Simulation summary

PBEsol run on F at the Σ9 symmetric tilt grain boundary with [1-10] tilt axis and (114) habit plane in fcc Cu, 1 solute atom per 1.08 nm² (remark: the same calculation in r2SCAN missed its lab check) finished: segregation energy from a substitutional site in bulk Cu (negative if bound) (most stable site) = -0.46 eV
r2SCAN ΔSCF on HSE06 geometries run on atomistic model 3 of SiO2 on the (001) surface of silicon, added N atom (bonded to 2 H at 1.00 to 1.01 Å and 1 Si at 1.71 Å; 0.2 Å into the amorphous SiO2 from the interface) at a Si dangling bond (backed by three Si, a centre of the Pb family) with added NH2 (charge 0; 0.1 Å into the amorphous SiO2 from the interface) in a stack (remark: atoms' shifts narrowly missed their lab check; one small model of the interface) finished: core-level N 1s binding energy (from the valence band maximum of Si, calibrated to one measured line) = 397.56 eV
harmonic transition-state theory on RPBE//rev-vdW-DF2 run on Al(CH3)3* → Al(CH3)2* + CH3* on F-precovered, Al-terminated Al3Ta(110) (15.1 F/nm²), slab cell with a surface area of 1.4 nm² (remark: the surface itself rearranges; the layer rearranges into a lower form than its reference; the layer has a lower arrangement that the search missed; counts from the reactant's rearranged layer; the top may be too high, as its layer is in a higher form than the reactant's; the search may have missed a lower arrangement of the layer; may include a further rebuilding of the surface; the path may rise further; only an estimate, as no saddle converged; may be too fast, as any rise to the separated fragments isn't counted) finished: log10 of the forward rate constant in s⁻¹ (200 °C) = 4.9, log10 of the forward rate constant in s⁻¹ (300 °C) = 6.3, log10 of the forward rate constant in s⁻¹ (400 °C) = 7.2
r2SCAN on a learned potential's geometries run on one additional F atom incorporated in an amorphous W2C matrix, averaged over cells (remark: the search's rougher settings may have chosen the wrong site or path; the chain of hops may not join up in DFT; an unconverged hop may be higher; a learned potential made the glass) finished: mean hop length along the easiest endless path = 1.5 Å